Computed values

At the DFT-PBEsol level, monoclinic CoCr3NbTa (space group P2/m, no. 10) shows a magnetic moment of 0.08 μB per atom.
At the DFT (LDA) level, a (010)-oriented surface of monoclinic SnSi8C (space group Cm, no. 8) (thickness t = 5.6 Å) shows an E_vac − EF of 4.80 eV.
According to MACE-MPA-0 (machine-learned potential), TiMn4Te4 (space group I4/m) has an elastic-constant Debye temperature TD of 221.2 K.
According to DFT-PBEsol, a (110)-oriented surface of tetragonal Al3ZnCo2 (space group P4/mmm, no. 123) (thickness t = 6.1 Å) has a magnetic moment of 0.10 μB per atom.
According to MACE-MPA-0 (machine-learned potential), a (001)-oriented surface of cubic UAs (uranium arsenide) (space group Fm-3m, no. 225) (thickness t = 11.4 Å) has a surface energy of 0.93 J m⁻².
At the DFT-HSE06 level, a substitutional Ti impurity at the Nb site (Ti_Nb) (site 1 of 5) in tetragonal PtVNb14 (space group P4/mmm, no. 123) (sublattice concentration 1/28) shows a N(E) within ~0.4 eV of EF of 0.897 states/eV per atom.
At the DFT (LDA) level, a neutral Al antisite on the Sc site (AlSc) in tetragonal AlGa2Sc2 (space group P4/mbm, no. 127) (relative to the pure elements, supercell of 30 atoms) (remark: doubtful: it includes the strain energy of another functional's geometry) shows a defect formation enthalpy ΔHf of 2.05 eV.
According to TASK, a (001)-oriented surface of orthorhombic Sc2Te3 (scandium(III) telluride) (space group Fddd, no. 70) (thickness t = 18.2 Å) has a VBM depth below vacuum of 5.03 eV.
According to SevenNet-l3i5 (machine-learned potential), cubic Pt3S4 (space group Pm-3n, no. 223) has an atomic volume of 20.5 Å^3/atom.
According to DFT-PBEsol, a neutral Hf vacancy (site 1 of 2) in Hf4NbC5 (space group C2/m) (30-atom cell, from the pure elements) (remark: doubtful: it relaxed to a cell whose proportions differ from the given one's by over 8%) has a defect formation enthalpy ΔHf of 9.61 eV.
At the DFT-HSE06 level, a (010)-oriented surface of monoclinic CsAsH (space group C2/m, no. 12) (thickness t = 8.5 Å) shows a conduction band minimum below the vacuum level of 2.32 eV.
According to DFT-HSE06, a substitutional Zn impurity at the Ga site (ZnGa) (4-fold site) in monoclinic AlGa4N3P2 (space group C2, no. 5) (sublattice concentration 1/12) has a substitutional energy of 1.57 eV.